Within r2SCAN, the Ca_Na defect in sodium lanthanum titanate (space group I-42m) (site fraction 1/4) (remark: doubtful: the moment doesn't fit the electron count, so bands are partly filled on this k-mesh) is found to have a net magnetic moment of the simulation cell (spin only) of 0.551 μ_B and a highest spin magnetic moment among all atomic sites of 0.068 μ_B.
Within LDA, In substituting for Si in willemite-II Si3N4 (space group I-43d) (8.33% In) is found to have a net magnetic moment of the simulation cell (spin only) of 1 μ_B and a highest spin magnetic moment among all atomic sites of 0.074 μ_B.
The Hf_Ta defect (site 2 of 2) in LuO8Ta2Y (space group P2) (site fraction 1/4) was studied in PBEsol, where its net magnetic moment of the simulation cell (spin only) equals 0.973 μ_B and its highest spin magnetic moment among all atomic sites equals 0.170 μ_B.
Ni substituting for Co in HfCo2 (space group Fd-3m) (1 in 16) was studied in RPBE (remark: doubtful), where its net magnetic moment of the simulation cell (spin only) equals 7.498 μ_B.
Within r2SCAN, the V_Li^{0} defect in lithium nitrate (space group R-3c) (30-site supercell) is found to have a net magnetic moment of the simulation cell (spin only) of 1 μ_B and a highest spin magnetic moment among all atomic sites of 0.043 μ_B.
The V_Se^{0} defect in HfSSe (space group P-3m1) (24-site supercell) was studied in PBE+D3(BJ) (remark: doubtful: the moment doesn't fit the electron count, so bands are partly filled on this k-mesh), where its net magnetic moment of the simulation cell (spin only) equals 0.663 μ_B and its highest spin magnetic moment among all atomic sites equals 0.088 μ_B.
Within PBE, the V_Ge^{0} defect (site 5 of 6) in Ge6Si5Sn (space group Pm) (24-site supercell) (remark: doubtful) is found to have a net magnetic moment of the simulation cell (spin only) of 0.355 μ_B and a highest spin magnetic moment among all atomic sites of 0.026 μ_B.
A neutral B vacancy in a sheet of BSb (32-atom cell) was studied in PBE (remark: doubtful: the moment doesn't fit the electron count, so bands are partly filled on this k-mesh), where its net magnetic moment of the simulation cell (spin only) equals 1.489 μ_B and its highest spin magnetic moment among all atomic sites equals 0.242 μ_B.
Within PBEsol, Cd substituting for Y in YVO4 (space group I41/amd) (16.7% Cd) (remark: doubtful: the moment doesn't fit the electron count, so bands are partly filled on this k-mesh) is found to have a net magnetic moment of the simulation cell (spin only) of 0.802 μ_B and a highest spin magnetic moment among all atomic sites of 0.062 μ_B.
Fe substituting for Co in Ba2CoO4 (space group Pnma) (1 in 4) was studied in r2SCAN (remark: not the ground state), where its net magnetic moment of the simulation cell (spin only) equals 19 μ_B and its highest spin magnetic moment among all atomic sites equals 2.907 μ_B.
Within PBE+U, a neutral O vacancy (site 2 of 2) in K3NaCr2O8 (space group P-3m1) (28-atom cell) is found to have a net magnetic moment of the simulation cell (spin only) of 2 μ_B and a highest spin magnetic moment among all atomic sites of 2.000 μ_B.
Within PBE, the Y_i^{0} defect in yttrium orthoniobate (space group P2/c) (24-site supercell) is found to have a net magnetic moment of the simulation cell (spin only) of 1 μ_B and a highest spin magnetic moment among all atomic sites of 0.346 μ_B.
Within r2SCAN, a neutral Bi vacancy (site 1 of 2) in Na2AgBi3S6 (space group P-1) (24-atom cell) (remark: doubtful) is found to have a net magnetic moment of the simulation cell (spin only) of 0.916 μ_B.
Within LDA, the V_Sc^{0} defect in GaO3Sc (space group R3c) (40-site supercell) is found to have a net magnetic moment of the simulation cell (spin only) of 3 μ_B and a highest spin magnetic moment among all atomic sites of 0.382 μ_B.
The N_O defect in cubic barium zirconium oxide (space group Pm-3m) (4.76% N doping) was studied in PBEsol, where its net magnetic moment of the simulation cell (spin only) equals 1 μ_B.
The Co_Zn defect in CdO2Zn (space group P3m1) (site fraction 1/9) was studied in PBE, where its net magnetic moment of the simulation cell (spin only) equals 3.074 μ_B and its highest spin magnetic moment among all atomic sites equals 2.706 μ_B.
Within r2SCAN, a neutral Hf vacancy (6-fold site) in Zr3Hf3N8 (space group Imm2) (28-atom cell) (remark: doubtful) is found to have a net magnetic moment of the simulation cell (spin only) of 3.923 μ_B.
The O_F defect (2-fold site) in As3F3Y4 (space group P2/m) (16.7% O doping) was studied in r2SCAN (remark: doubtful), where its net magnetic moment of the simulation cell (spin only) equals 0.333 μ_B and its highest spin magnetic moment among all atomic sites equals 0.046 μ_B.
The V_K^{0} defect in perovskite potassium trifluoromagnesate (space group Pm-3m) (35-site supercell) was studied in PBE, where its net magnetic moment of the simulation cell (spin only) equals 1 μ_B and its highest spin magnetic moment among all atomic sites equals 0.057 μ_B.
The Ag_Cd defect in CdH2O2 (space group P-3m1) (+1% biaxial strain in the (0001) plane (indexed on the ordered cell), 1 in 6) was studied in PBE, where its net magnetic moment of the simulation cell (spin only) equals 1 μ_B and its highest spin magnetic moment among all atomic sites equals 0.451 μ_B.
The v_O^{0} defect (next to 2 Ti and 1 V) in O4TiV (space group Cmmm) (24-site supercell) was studied in PBEsol, where its net magnetic moment of the simulation cell (spin only) equals 5.995 μ_B and its highest spin magnetic moment among all atomic sites equals 1.383 μ_B.
Within r2SCAN, the La_Mg defect in MgTe3Zn2 (space group P3m1) (site fraction 1/4) (remark: doubtful) is found to have a net magnetic moment of the simulation cell (spin only) of 0.369 μ_B and a highest spin magnetic moment among all atomic sites of 0.082 μ_B.
The Si_N defect (site 1 of 3) in Al2NP (space group P3m1) (site fraction 1/9) was studied in LDA (remark: doubtful), where its net magnetic moment of the simulation cell (spin only) equals 0.254 μ_B and its highest spin magnetic moment among all atomic sites equals 0.032 μ_B.
O substituting for F in H4NF (space group P63mc) (25% O) was studied in LDA, where its net magnetic moment of the simulation cell (spin only) equals 1 μ_B and its highest spin magnetic moment among all atomic sites equals 0.517 μ_B.
A neutral Ga-on-P antisite (next to 1 Al and 3 Ga) in GaAlP2 (space group R3m) (28-atom cell) was studied in PBEsol+D3(BJ) (remark: doubtful: the moment doesn't fit the electron count, so bands are partly filled on this k-mesh), where its net magnetic moment of the simulation cell (spin only) equals 1.771 μ_B and its highest spin magnetic moment among all atomic sites equals 0.201 μ_B.
Mn substituting for Cd in rock-salt CdS (space group Fm-3m) (1 in 16) was studied in r2SCAN, where its net magnetic moment of the simulation cell (spin only) equals 5.001 μ_B and its highest spin magnetic moment among all atomic sites equals 4.458 μ_B.
The Sb_Cd defect in CdTe2Zn (space group P-4m2) (site fraction 1/8) was studied in PBE (remark: doubtful), where its net magnetic moment of the simulation cell (spin only) equals 0.250 μ_B and its highest spin magnetic moment among all atomic sites equals 0.068 μ_B.
Within PBEsol, the V_In^{0} defect in InN2Sc (space group P3m1) (36-site supercell) is found to have a net magnetic moment of the simulation cell (spin only) of 3 μ_B and a highest spin magnetic moment among all atomic sites of 0.435 μ_B.
The V_Si^{0} defect in zinc orthosilicate-II (28-site supercell) was studied in PBEsol, where its net magnetic moment of the simulation cell (spin only) equals 4 μ_B and its highest spin magnetic moment among all atomic sites equals 0.643 μ_B.
Within PBE+D3(BJ), the Cd_Al defect (site 4 of 4) in Al4SSe3 (space group P3m1) (site fraction 1/16) (remark: doubtful: the moment doesn't fit the electron count, so bands are partly filled on this k-mesh) is found to have a net magnetic moment of the simulation cell (spin only) of 0.556 μ_B and a highest spin magnetic moment among all atomic sites of 0.027 μ_B.
Within PBE, the V_N^{0} defect (next to 3 Si) in N8Si3Zr3 (space group R3) (28-site supercell) is found to have a net magnetic moment of the simulation cell (spin only) of 1 μ_B and a highest spin magnetic moment among all atomic sites of 0.079 μ_B.
Within PBEsol, a neutral Ti interstitial in tetragonal BaTiO3 (space group P4mm) (under -1% of biaxial strain in the (001) plane, 40-atom cell) (remark: doubtful) is found to have a net magnetic moment of the simulation cell (spin only) of 2.057 μ_B.